DFT results

Compound; Space group; Method; Result
As1 Br1 S1; P21/m; PET-OMAD-S+D3(BJ) (machine-learned potential); "Hill shear modulus 9.84 GPa; Hill Young's modulus E_H 26.46 GPa; polycrystalline Poisson's ratio ν (Hill average) 0.344"
Ga2 S1 Si1; I-42d; DFT (r2SCAN); "Hill shear modulus 40.30 GPa; Hill Young's modulus E_H 101.0 GPa; stiffness matrix element C11 102.0 GPa; stiffness matrix element C12 53.62 GPa; stiffness matrix element C13 47.52 GPa; stiffness matrix element C33 110.9 GPa"
CaZrV2O8; I-4m2; SevenNet-l3i5 (machine-learned potential); "Hill shear modulus 46.43 GPa; Hill Young's modulus E_H 124.4 GPa; stiffness matrix element C11 223.3 GPa; stiffness matrix element C12 55.14 GPa; stiffness matrix element C13 83.70 GPa; stiffness matrix element C33 292.4 GPa"
Al1 Bi1 Ge1 Sr2; P21/m; PET-OMAD-S (machine-learned potential); "Hill shear modulus 16.60 GPa; Hill Young's modulus E_H 42.07 GPa; highest zone-center phonon frequency of the computed cell 321.1 cm-1; polycrystalline Poisson's ratio ν (Hill average) 0.267; longitudinal sound speed in the polycrystalline material 3.216 km s⁻¹; transverse sound velocity v_t of the polycrystalline aggregate 1.813 km s⁻¹"
S4 Se4 U3 Zr1; Pm; MACE-MPA-0 (machine-learned potential); "Hill shear modulus 41.90 GPa; Hill Young's modulus E_H 110.0 GPa; highest zone-center phonon frequency of the computed cell 272.0 cm-1; enthalpy of mixing ΔH_mix from the Pnma end members USSe and ZrSSe 22.61 meV atom⁻¹; polycrystalline Poisson's ratio ν (Hill average) 0.313; longitudinal sound speed in the polycrystalline material 4.298 km s⁻¹"
Ag2 Au9 Cu1; Cmmm; PET-OMat-S (machine-learned potential); "Hill shear modulus 14.67 GPa; Hill Young's modulus E_H 42.33 GPa; highest zone-center phonon frequency of the computed cell 155.8 cm-1; enthalpy of mixing ΔH_mix from the P4/mmm end members Au3Cu and Au3Ag 15.22 meV atom⁻¹; polycrystalline Poisson's ratio ν (Hill average) 0.443; longitudinal sound speed in the polycrystalline material 2.966 km s⁻¹"
Fe4 Pd3 Pt2; C2/m; EAM (force field); "Hill shear modulus 58.04 GPa; Hill Young's modulus E_H 158.6 GPa; polycrystalline Poisson's ratio ν (Hill average) 0.366; longitudinal sound speed in the polycrystalline material 4.589 km s⁻¹; transverse sound velocity v_t of the polycrystalline aggregate 2.108 km s⁻¹; Debye temperature from elastic wave velocities 299.4 K"
Cd3 O1 S2; Cc; MACE-MPA-0 (machine-learned potential); "Hill shear modulus 17.83 GPa; Hill Young's modulus E_H 48.82 GPa; highest zone-center phonon frequency of the computed cell 391.6 cm-1; enthalpy of mixing ΔH_mix from the P63mc end members CdO and CdS 27.47 meV atom⁻¹; polycrystalline Poisson's ratio ν (Hill average) 0.369; longitudinal sound speed in the polycrystalline material 4.099 km s⁻¹"
ordered Al0.125In0.25Ga0.625As0.875Sb0.125; Pm; MACE-MPA-0+D3(BJ) (machine-learned potential); "Hill shear modulus 25.96 GPa; Hill Young's modulus E_H 68.42 GPa; highest zone-center phonon frequency of the computed cell 342.4 cm-1; enthalpy of mixing ΔH_mix from the Pm end members In3Ga5As7Sb and Al3Ga5As7Sb 6.507 meV atom⁻¹; polycrystalline Poisson's ratio ν (Hill average) 0.318; empirical Vickers hardness estimate 3.920 GPa"
HgPbTe2; P4/mmm; PET-OMat-S (machine-learned potential); "Hill shear modulus 15.42 GPa; Hill Young's modulus E_H 41.17 GPa; enthalpy of mixing ΔH_mix from the Fm-3m end members PbTe and HgTe 37.65 meV atom⁻¹; polycrystalline Poisson's ratio ν (Hill average) 0.335; longitudinal sound speed in the polycrystalline material 2.710 km s⁻¹; transverse sound velocity v_t of the polycrystalline aggregate 1.350 km s⁻¹"
γ-H4NBr; P4/nmm; rev-vdW-DF2; "Hill shear modulus 10.34 GPa; Hill Young's modulus E_H 25.39 GPa; stiffness matrix element C11 30.48 GPa; stiffness matrix element C12 13.88 GPa; stiffness matrix element C13 6.53 GPa; stiffness matrix element C33 26.69 GPa"
Ba3 Cd3 Ga6 Li2 Zn1; C2; PET-OMAD-S (machine-learned potential); "Hill shear modulus 17.46 GPa; Hill Young's modulus E_H 45.27 GPa; highest zone-center phonon frequency of the computed cell 328.2 cm-1; enthalpy of mixing ΔH_mix from the Imm2 end members BaZnCdGa2 and BaLiCdGa2 -0.704 meV atom⁻¹; polycrystalline Poisson's ratio ν (Hill average) 0.296; longitudinal sound speed in the polycrystalline material 3.194 km s⁻¹"